Crystal  Space group  System  Method  Remark  Result
pyrochlore Sc<sub>2</sub>Mn<sub>2</sub>O<sub>7</sub>  -  Ti<sub>Sc</sub>, 1 out of 8  r2SCAN+rVV10  doubtful: the cell isn't fully relaxed  total magnetization of the cell 25 μB; highest spin moment of any atom 2.849 μB
Bi1 Ga1 O3  P-1  V<sub>Bi</sub><sup>0</sup>, 30-atom host supercell  vdW-DF2  -  total magnetization of the cell 3 μB; highest spin moment of any atom 0.627 μB
S2 Se2 Ta1 W1  -  two-dimensional (2D) nanosheet  r2SCAN+SOC  -  density of states within about 0.4 eV of the Fermi energy 0.419 states/eV per atom
La6 S8 Y1  I4/mmm  V<sub>La</sub><sup>0</sup>, 30-atom host supercell  BEEF-vdW  doubtful  density of states within about 0.4 eV of the Fermi energy 0.490 states/eV per atom
Ir1 Pt3 Si4 Zr2  P-4m2  Si<sub>i</sub><sup>0</sup>, 40-atom host supercell  r²SCAN  -  largest displacement of a host atom 1.119 Å
Rh8 Sb2 Zr1  Immm  H<sub>i</sub><sup>0</sup>, 33-atom supercell, referenced to the pure elements  vdW-DF-cx  doubtful: it includes the strain energy of another functional's geometry  defect formation enthalpy ΔH<sub>f</sub> -0.5 eV
Pb3 S4 Sn1  P2<sub>1</sub>/m  (010) facet, film thickness 4.1 Å  r²SCAN  -  ionization potential (IP) 4.9 eV
BaSrSe2O6  R-3  neutral H interstitial, 30-atom cell, from the pure elements  r2SCAN+rVV10  -  defect formation enthalpy ΔH<sub>f</sub> 0.5 eV